DFT-r2SCAN gives tetragonal (P42/nmc) ZrO2 (stress-free) a shortest pseudocubic lattice parameter of 5.092 Å, an intermediate edge length of the pseudocubic cell of 5.093 Å and a pseudocubic long-axis length of 5.227 Å.

DFT-r2SCAN predicts that cation-anion co-doped m-ZrO2 (P21/c), La on 12.5% of cation sites, F on 6.25% of anion sites (σ = 0, single SQS configuration, Zr28La4O60F4) (remark: not checked against measurements) has a shortest pseudocubic lattice parameter of 5.258 Å, an intermediate edge length of the pseudocubic cell of 5.263 Å and a pseudocubic long-axis length of 5.423 Å.

DFT-PBEsol predicts that tetragonal (P42/nmc) Hf0.5Zr0.5O2:Lu with Lu at a cation-site fraction of 6.25% and compensating V_O at an O-site fraction of 1.56% (σ = 0, single SQS configuration, Hf15Zr15Lu2O63) (remark: not checked against measurements) has a shortest pseudocubic lattice parameter of 5.068 Å, an intermediate edge length of the pseudocubic cell of 5.073 Å and a pseudocubic long-axis length of 5.150 Å.

DFT (LDA) predicts that antipolar orthorhombic Pbca Hf0.5Zr0.5O2 with a cadmium cation fraction of 9.38% and a compensating oxygen-vacancy concentration of 4.69% of O sites (σ = 0, single SQS configuration, Zr15Hf14Cd3O61) (remark: not checked against measurements) has a shortest pseudocubic lattice parameter of 4.997 Å, an intermediate edge length of the pseudocubic cell of 5.065 Å and a pseudocubic long-axis length of 5.151 Å.

r²SCAN+rVV10 predicts that tetragonal (P42/nmc) HfO2 with Sc on 12.5% of the cation sites and F on 6.25% of the anion sites (stress-free, one quasi-random Hf28Sc4O60F4 cell) (remark: not checked against measurements; the tetragonal cell is distorted, and is tetragonal only on average) has a shortest pseudocubic lattice parameter of 5.048 Å, an intermediate edge length of the pseudocubic cell of 5.077 Å and a pseudocubic long-axis length of 5.176 Å.

DFT-PBEsol gives non-polar orthorhombic (Pbcn) HfO2 with Si on 6.25% of the cation sites, with the dopants filling adjacent cation planes in turn, normal to the polar phase's c axis (σ = 0, Hf30Si2O64 supercell) (remark: not checked against measurements) a shortest pseudocubic lattice parameter of 4.881 Å, an intermediate edge length of the pseudocubic cell of 5.134 Å and a pseudocubic long-axis length of 5.659 Å.

r²SCAN+rVV10 gives antipolar o-Hf0.5Zr0.5O2 (Pbca) with Ce substituted at 9.38% of the cation sites (σ = 0, single SQS configuration, Zr15Hf14Ce3O64) a shortest pseudocubic lattice parameter of 5.057 Å, an intermediate edge length of the pseudocubic cell of 5.110 Å and a pseudocubic long-axis length of 5.265 Å.

r²SCAN+rVV10 gives titanium-doped tetragonal-phase ZrO2 (P42/nmc), doping level 6.25% of cation sites (σ = 0, single SQS configuration, Zr30Ti2O64) (remark: not checked against measurements) a shortest pseudocubic lattice parameter of 5.071 Å, an intermediate edge length of the pseudocubic cell of 5.072 Å and a pseudocubic long-axis length of 5.205 Å.